Computed values

At the r²SCAN level, Na₂MgTl [P6₃/mmc] shows a middle principal plasma frequency normalised by the highest of 1, a solar absorptance αs (flat surface) of 42 %, a visible light transmittance of a film 200 nm thick of 0.00 %, a localized surface plasmon resonance quality factor −ε1/ε2 at 555 nm of 0.41, a reflectivity at 555 nm of 57 % and a polarization-dependent reflectance difference (555 nm) of 17 points. At the r²SCAN level, CaMgNi4 [F-43m] shows a middle principal plasma frequency normalised by the highest of 1, a solar absorptance αs (flat surface) of 35 %, a visible light transmittance of a film 200 nm thick of 0.00 %, a localized surface plasmon resonance quality factor −ε1/ε2 at 555 nm of 0.61, a reflectivity at 555 nm of 62 % and a polarization-dependent reflectance difference (555 nm) of 0 points.